{"formula": "cubic AgFe3", "sg": "Pm-3m, cubic", "xc": "PBE", "formation energy from the elements [eV per atom]": 0.33}
{"formula": "W2SiGe3", "sg": "Amm2", "xc": "PET-MAD-S 1.6 (machine-learned potential)", "formation energy from the elements [eV per atom]": 0.04}
{"formula": "monoclinic Hg3Ag3ScZr", "sg": "Pm, monoclinic", "xc": "r2SCAN+D3(BJ)", "remark": "doubtful: it includes the strain energy of another functional's geometry", "formation energy from the elements [eV per atom]": -0.18}
{"formula": "orthorhombic GeSe", "xc": "PET-OMat-S (machine-learned potential)", "remark": "doubtful: it includes the strain energy of another functional's geometry", "formation energy from the elements [eV per atom]": -0.22, "lab value": "formation enthalpy = -0.261 eV/atom (298.15 K, fluorine combustion calorimetry)"}
{"formula": "monoclinic SnSiO4", "sg": "C2, monoclinic", "xc": "PW91", "remark": "doubtful: it includes the strain energy of another functional's geometry", "formation energy from the elements [eV per atom]": -2.02}
{"formula": "tetragonal PbCsBr2Cl", "sg": "P4/mmm, tetragonal", "xc": "PBEsol", "formation energy from the elements [eV per atom]": -1.44}
{"formula": "cubic Tc2NbTa", "sg": "Fm-3m, cubic", "xc": "PBE", "formation energy from the elements [eV per atom]": -0.42}
{"formula": "rhombohedral SbVN2Cl2", "sg": "R3m, rhombohedral", "case": "2D sheet, 1-layer-thick film", "xc": "vdW-DF-C09", "remark": "doubtful: it includes the strain energy of another functional's geometry", "formation energy from the elements [eV per atom]": -0.63}
{"formula": "Sn2GeSi", "sg": "Pmm2", "xc": "PBEsol", "formation energy from the elements [eV per atom]": 0.11}
{"formula": "chalcopyrite SnCdAs2", "xc": "r²SCAN", "formation energy from the elements [eV per atom]": -0.20, "lab value": "formation enthalpy = -60.7 kJ/mol"}
{"formula": "rhombohedral AlLu3O6", "sg": "R-3, rhombohedral", "xc": "LDA", "formation energy from the elements [eV per atom]": -3.82}
{"formula": "wurtzite GaN", "sg": "P63mc, hexagonal", "xc": "revPBE+D3(BJ)", "remark": "doubtful: it includes the strain energy of another functional's geometry", "formation energy from the elements [eV per atom]": -0.57, "lab value": "formation enthalpy = -0.85 eV/atom"}
{"formula": "tetragonal Pb3Ca2Sb3", "sg": "P-4m2, tetragonal", "xc": "r²SCAN", "remark": "doubtful: it includes the strain energy of another functional's geometry", "formation energy from the elements [eV per atom]": -0.41}
{"formula": "Sc3AlN4", "sg": "P21/m", "xc": "PBEsol", "remark": "doubtful: it includes the strain energy of another functional's geometry", "formation energy from the elements [eV per atom]": -1.82}
{"formula": "orthorhombic HfSi2C3", "sg": "Cmc21, orthorhombic", "xc": "r²SCAN", "remark": "doubtful", "formation energy from the elements [eV per atom]": -0.34}
{"formula": "wurtzite CdTe", "xc": "PBEsol", "remark": "doubtful: it includes the strain energy of another functional's geometry", "formation energy from the elements [eV per atom]": -0.37, "lab value": "CdTe (F-43m): formation enthalpy = -92 kJ/mol (298 K)"}